Calculated properties

rev-vdW-DF2 run on surface decomposition of C2H2* to CHC* + H* on the Si termination of CoSi2(111) (remark: not checked against measurements) finished: reaction energy (each species adsorbed separately) = 0.89 eV
HSE06-D3(BJ)//r2SCAN+rVV10 run on a-HfO2 with an OH site density of 6.7 sites/nm², pinacolborane adsorbed, 1.19 nm² supercell (remark: not checked against measurements; includes a surface proton's move; one patch of a glass that a learned potential made) finished: molecular adsorption energy (negative if bound) = -1.70 eV
r2SCAN-D4/SMD//B3LYP-D4 run on aqueous reaction HOOCCOOH + Ta(O)(OH)2(OTa(O)(OH)2) → Ta(O)(OH)2(OC(O)(C(O)(OH))) + Ta(O)(OH)3, 1 M in pure H2O, no dissociation, no explicit solvent waters (remark: checked against only a few measurements) finished: Gibbs energy of reaction at 25 °C = 17.3 kJ/mol
PBEsol (partly with r2SCAN force constants) + T-matrix and Boltzmann transport run on diamond cubic Si [Fd-3m], interstitial Fe, neutral, 2 unpaired electrons, 1e20 defects/cm³ (remark: the same calculation in r2SCAN missed its lab check; leaves out scattering by the defect's spin or reorientation; from a small supercell, whose images affect the defect strongly) finished: mean phonon-defect scattering rate (1 THz) = 0.15 ns⁻¹, mean phonon-defect scattering rate (1.5 THz) = 0.92 ns⁻¹, mean phonon-defect scattering rate (2 THz) = 3.9 ns⁻¹, mean phonon-defect scattering rate (3 THz) = 47 ns⁻¹, mean phonon-defect scattering rate (4 THz) = 76 ns⁻¹, mean phonon-defect scattering rate (6 THz) = 110 ns⁻¹
rev-vdW-DF2//r2SCAN+rVV10 run on trifluoroacetylacetone (enol) adsorbed on a free monolayer of MoS2, molecular adsorbate, areal density 0.72 nm⁻² (remark: not checked against measurements) finished: adsorption energy (negative if bound) = -0.50 eV
rev-vdW-DF2 run on Si substituting for Hf in free-standing monolayer 1T-HfS2 (remark: such values missed their lab check) finished: transition level above valence band (+2/0) = -0.36 eV, transition level below conduction band (+2/0) = 1.58 eV, transition level relative to the vacuum level (+2/0) = -6.88 eV
r2SCAN with semicore states run on amorphous phase of InGaZnO4 (3 K/ps quench), O atom (bonded to 1 In, 1 Ga and 2 Zn at 1.89 to 2.19 Å), pristine, quenched model 7 (remark: such values missed their lab check; a learned potential made the glass) finished: quadrupole coupling C_Q of ¹⁷O = 2.90 MHz
one-shot HSE06 on r2SCAN+rVV10 orbitals and geometries run on slab model of the tetragonal ZrO2 (112) surface (P42/nmc, free-standing, 8 cation layers), reference cell for hkl: 3.6 × 3.6 × 5.2 Å, adsorbate loading per face: 1 NH3 per 37 Å² (remark: not checked against measurements; it may have no barrier to the lower form; sensitive to the arrangement of H; only metastable; the k-mesh can miss a band edge) finished: ionisation energy (face with the higher vacuum level) = 6.76 eV, ionisation energy (face with the lower vacuum level) = 6.63 eV, electron affinity (face with the higher vacuum level) = 2.10 eV, electron affinity (face with the lower vacuum level) = 1.96 eV, calculated band gap (counting any surface states) = 4.67 eV
r2SCAN on r2SCAN+rVV10 geometries run on hydroxylated wurtzite ZnO(0001) with a bridging OH density of 5.6 × 10¹⁴ cm⁻², adsorbed product of the step O-H* + SiH2Cl2 → O-SiH2Cl* + HCl, areal coverage of 0.92 per square nanometer (remark: the slab has an unscreened polarization field; the product may have lower forms) finished: shift of the vacuum level by the adsorbate (relative to the adsorbate-free surface) = 0.62 eV
LC-ωPBE-D3(BJ)/SMD//B3LYP-D4 run on the aqueous cleavage of the Si-C bond of Si(OSiH3)(OH)2-CH3 (a cluster model of a low-k organosilicate) by water, 3 further explicit waters, in pure water, associative path (remark: this method missed its lab check; the change with temperature is unreliable; a lower path may exist) finished: log10 of the Eyring rate per bond in s⁻¹ (80 °C, in pure water) = -18.6, log10 of the Eyring rate per bond in s⁻¹ (160 °C, in pure water) = -14.5
rev-vdW-DF2//r2SCAN+rVV10 run on low-cristobalite SiO2(101) with 4.9 single silanol groups per square nanometre, reaction Ga-O-H* + Hf(NMe2)4 → Ga-O-Hf(NMe2)3* + HNMe2 (next cycle's ligand exchange; following O-H* + GaMe3 → O-GaMe2* + CH4 and then O-GaMe2* + H2O → O-GaMe(OH)* + CH4 and then O-GaMe(OH)* + H2O → O-Ga(OH)2* + CH4; the grafted Ga is bonded to one O and one OH of the surface), 1.63 nm² surface cell (remark: not checked against measurements; other bonds change too) finished: reaction energy (from the separated reactants to the separated products) = -1.17 eV, reaction energy (from the separated reactants to the adsorbed products, before desorption) = -2.73 eV, desorption energy of the gaseous product = 1.57 eV
rev-vdW-DF2 run on splitting of the BO adsorbate into boron and oxygen adatoms on the silicon-terminated (011) face of PtSi (unit-cell edges b < a < c) (remark: not checked against measurements; the surface itself rearranges) finished: reaction energy (each species adsorbed separately) = 1.69 eV
CCSD(T)//PBE0-D3(BJ) run on gas-phase reaction ZnMe(NEtMe) → ZnMe + NEtMe (remark: not checked against measurements) finished: bond dissociation enthalpy at 298 K = 315.2 kJ/mol
rev-vdW-DF2//r2SCAN+rVV10 run on GaN (0001) face covered with adsorbed hydrogen, neutral In atom on Ga's site, fractional H surface coverage 0.75, slab supercell with 1.05 nm² surface area per side (remark: r2SCAN+rVV10 missed its lab check) finished: segregation energy from the fifth atomic layer to the top atomic layer (a covered site) (negative if favourable) = -0.42 eV, segregation energy from the fifth atomic layer to the top atomic layer (a threefold site) (negative if favourable) = -0.18 eV, segregation energy from the fifth atomic layer to the third atomic layer (negative if favourable) = -0.01 eV
DFT-r2SCAN run on WC [P-6m2, hexagonal], Ru diffusion by exchange with a vacancy, substitutional on the W site, paired with V_W (remark: this method missed its lab check) finished: activation energy of diffusion at a fixed vacancy concentration = 3.85 eV
r2SCAN ΔSCF run on amorphous In-Ga-Zn oxide (In:Ga:Zn = 2:1:2), O atom (of a hydroxyl; neighbours Zn at 1.93 Å (which has 4 O), Zn at 2.07 Å (4 O), In at 2.43 Å (5 O); H at 0.979 Å; 0.98 Å from the defect) at interstitial H (charge +1; as a hydroxyl; nearest metals Zn at 2.4 Å, Zn at 2.5 Å, In at 2.8 Å, Ga at 3.0 Å and In at 3.1 Å) (remark: a learned potential made the glass; without the cell's charged background, about 0.2 eV higher per unit of positive charge) finished: core-level O 1s binding-energy shift (relative to its element's mean in the defect-free film) = 1.82 eV
r2SCAN+rVV10 run on 4-layer stack of GaS in AbbA BccB AbbA BccB stacking, stacking order: bottom → top, anions: uppercase (remark: not checked against measurements) finished: mean electrostatic potential at layer 2's atoms minus layer 1's (from the bottom) = -4.5 mV, electron transfer upward from layer 1 to layer 2 = 0.50 ×10¹² cm⁻², mean electrostatic potential at layer 3's atoms minus layer 2's (from the bottom) = 11.1 mV, electron transfer upward from layer 2 to layer 3 = -0.54 ×10¹² cm⁻², mean electrostatic potential at layer 4's atoms minus layer 3's (from the bottom) = -17.0 mV, electron transfer upward from layer 3 to layer 4 = 0.55 ×10¹² cm⁻²
rev-vdW-DF2 run on gaseous Cu(hfac)2, from the crystal with space group P-1, 1 formula unit per primitive cell finished: dipole moment = 0.00 D, mean Cu-O bond length = 1.927 Å
r2SCAN ΔSCF on r2SCAN+rVV10 geometries run on adsorbate-free Cu(111), surface Cu atom (bonded to 9 Cu, and to Si of the adsorbate; level with the adsorbate-free surface's top heavy atom) beside the adsorbed product of the step SiH4 → SiH3* + H*, areal coverage of 1.14 per square nanometer (remark: its lab check passed, but had no case like this; the product may have lower forms) finished: core-level Cu 2p3/2 binding energy (from the Fermi level, calibrated to one measured line) = 932.92 eV, core-level Cu 2p3/2 binding-energy shift (relative to the substrate's own line) = 0.12 eV, initial-state part of the Cu 2p3/2 shift (relative to the substrate's own line) = 0.14 eV, final-state (screening) part of the Cu 2p3/2 shift (relative to the substrate's own line) = -0.02 eV
ωB97X-D3(BJ) run on transition structure for CuH(NH2)I formation from CuI and NH3 by gas-phase oxidative addition, triplet pathway finished: N-H distance (breaking bond) = 1.42 Å, N-H Mayer bond order (breaking bond) = 0.29, Cu-N distance (forming bond) = 1.91 Å, Cu-N Mayer bond order (forming bond) = 0.57, Cu-H distance (forming bond) = 1.72 Å, Cu-H Mayer bond order (forming bond) = 0.63
HSE06 ΔSCF run on GeO2 on (110)-oriented Ge, Ge atom (bonded to 1 H at 1.53 Å and 3 Ge at 2.42 to 2.44 Å; 0.9 Å into the Ge from the interface) in a stack (remark: atoms' shifts narrowly missed their lab check; one small model of the interface) finished: core-level Ge 2p binding-energy shift (relative to the mean line inside the Ge) = -0.12 eV
LC-ωPBE-D3(BJ)/SMD//B3LYP-D4 run on aqueous-phase scission of the Si-C linkage by F⁻ in the Si(OH)F2-CH3 cluster representing a low-κ organosilicate dielectric, 3 extra explicit H2O, [etchant] = 1 M, associative pathway (remark: this method missed its lab check) finished: Gibbs energy barrier at 25 °C (largest rise from the reactants or any minimum reached first) = 159.3 kJ/mol, log10 of the Eyring rate per bond in s⁻¹ (25 °C, 1 mol/L of etchant) = -15.1
PBE0-D3(BJ)/SMD//B3LYP-D4 run on HF-mediated Al–N bond scission in the AlN model cluster Al(OH)2(H2O)-NHAl(OH)2(H2O) in water, plus 3 explicit H2O, etchant conc. 1 M, route beginning with attachment of the incoming group to the metal (remark: this method missed its lab check; includes the metal's uptake of water; the metal may hold too few waters; forms with a further bridge, which can be much lower, were left out) finished: Gibbs energy of the reactant complex relative to the separated reactants (25 °C) = -10.3 kJ/mol, Gibbs energy of the first transition state relative to the separated reactants (Al-F forms and H transfer, 25 °C) = 7.0 kJ/mol, Gibbs energy of the intermediate relative to the separated reactants (with the bond whole and a new group other than water on the metal, 25 °C) = -49.4 kJ/mol, Gibbs energy of the second transition state relative to the separated reactants (Al-N breaks, 25 °C) = 2.8 kJ/mol, Gibbs energy of the product complex relative to the separated reactants (25 °C) = -81.4 kJ/mol
DFT (LDA) run on Ce-substituted rutile TiO2 (4 Ce_Ti per 8-f.u. cell), single quasi-random cell, stress σ = 0, SG P1, a ≤ b (ideal rutile axes) (remark: not checked against measurements; the rutile cell is partly reconstructed; undoped rutile TiO2 comes out much too soft; includes local shifts around the defects) finished: mean polar displacement of Ti along a = 0.096 Å, mean polar displacement of Ti along b = 0.107 Å, mean polar displacement of Ti along c = 0.175 Å
r2SCAN-D4//ωB97X-D3(BJ) run on gas-phase formation of Pt(SiH3)Cl(CO)2 and HCl from PtCl2(CO)2 and SiH4 by silylation (remark: not checked against measurements) finished: reaction enthalpy at 298 K = -12.3 kJ/mol
CCSD(T)//PBE0-D3(BJ) run on gas-phase reaction Al(CH3)2Cp → AlCp + C2H6 (remark: not checked against measurements) finished: reaction enthalpy at 298 K = 46.3 kJ/mol
ωB97X-D3(BJ) run on gaseous AlCl(SMe)⁺, singlet, cation of: chloro(methanethiolato)aluminium finished: zero-point energy = 1.129 eV, lowest harmonic wavenumber = 75 cm-1, highest harmonic wavenumber = 3219 cm-1
optB88-vdW//rev-vdW-DF2 run on reaction Rh(C2H4)2Cp(g) + 5 (CH3)2NNH2(g) → Rh(s) + 5 CH3NCH2(g) + 2 C2H4(g) + 5 HCN(g) + 15/2 H2(g) (remark: this method missed its lab check, putting depositions too far uphill) finished: electronic reaction energy = 8.11 eV, reaction free energy with each gas at 1 bar (200 °C) = -3.75 eV, reaction free energy with each gas at 1 bar (300 °C) = -5.73 eV, reaction free energy with each gas at 1 bar (400 °C) = -7.73 eV
DFT-r2SCAN run on amorphous In2O3, O atom (bonded to 4 In; 3.58 Å from the defect) at interstitial H (charge -1; as a hydroxyl; nearest metals In at 2.6 Å, In at 2.7 Å, In at 2.8 Å, In at 2.9 Å and In at 3.0 Å) (remark: not checked against measurements; a learned potential made the glass; metals trap two of the electrons, and in HSE06 such forms are almost never as stable as charge +1; includes a lasting rearrangement of the glass; without the cell's charged background, about 0.2 eV higher per unit of positive charge; with the core hole its sign may differ) finished: initial-state O 1s binding-energy shift (relative to its element's mean in the defect-free film) = 0.50 eV, initial-state O 1s binding-energy shift (relative to the same atom without the defect) = 0.14 eV
DFT-HSE06 run on beta-Si3N4 [P63/m], Ta on Si's site, net spin 1 μB at charge -2 and 0 μB at charge -3 finished: transition level above valence band (-2/-3) = 5.39 eV, transition level below conduction band (-2/-3) = 0.37 eV
rev-vdW-DF2 run on surface decomposition of CH3C(C)CH2* to CH3C(C)CH* + H* on the Al termination of RuAl(100) finished: C-H distance in the transition state (breaking bond) = 1.56 Å, magnitude of the transition state's imaginary frequency (rigid slab) = 1205 cm-1, net Bader charge on the adsorbate in the transition state = -2.46 e, zero-point correction to the forward barrier = -0.17 eV
ωB97M-V//ωB97X-D3(BJ) run on the gas-phase dissociative electron attachment e⁻ + GeF(NH2)3 → Ge(NH2)3 + F⁻ (remark: not checked against measurements) finished: thermochemical threshold energy at 0 K = 2.27 eV